GGA-PBEsol gives SnSi3 [#156] (-3% uniaxial strain along [0001], other dimensions held) an energy relative to the unstrained cell of 11.56 meV/atom and a uniaxial stress, positive in tension of -5.411 GPa.
LDA predicts that IrNi2Ag [R-3m] has a density of states within about 0.2 eV of the Fermi level of 1.290 states/eV per atom and a mean Fermi velocity of 2.618 10⁵ m/s.
HSE gives Ni5Ta [#216] a density of states within about 0.2 eV of the Fermi level of 0.435 states/eV per atom.
MACE-MPA-0 (machine-learned potential) predicts that CuGaOS [#166] has a volume of 13.0 Å³/atom.
EAM (force field) gives Ni3Ti [#69] a highest zone-centre vibration of the computed cell of 352.9 cm⁻¹.
r2SCAN+SOC gives V3Mo3Ge2Si [P-62m] (on the lattice of Ti3Mo3Ge2Si) a calculated band gap of 0.00 eV.
GGA-PBEsol gives AgAuPdCa [#119] a volume of 18.1 Å³/atom.
HSE gives MgMnCo2 [P4/mmm] (-1.5% biaxial strain in the (001) plane) (remark: doubtful: it relaxed to a cell whose proportions differ from the given one's by over 8%) a density of states within about 0.2 eV of the Fermi level of 0.406 states/eV per atom, a spin polarisation near the Fermi level of -29.33 %, a largest spin moment on one atom of 4.093 μB, an energy relative to the unstrained cell of 2.332 meV/atom and a mean in-plane stress, positive in tension of -1.781 GPa.
GGA-PBEsol predicts that Al2AsSb [#25] has a calculated smallest direct gap of 0.535 eV.
LDA gives Al4CuPtRh2 [#166] a density of states within about 0.2 eV of the Fermi level of 0.269 states/eV per atom.
PET-MAD-S 1.6 (machine-learned potential) predicts that MgZr2Al [I4/mmm] has an elastic constant C44 of 67.20 GPa, a Poisson's ratio (Hill average) of 0.297, a longitudinal speed of sound in a polycrystal of 5.213 km/s, a transverse speed of sound in a polycrystal of 2.801 km/s and an elastic Debye temperature of 340.3 K.
GGA-PBEsol predicts that SnAgBaNaTeS3 [#1] has a calculated band gap of 1.04 eV.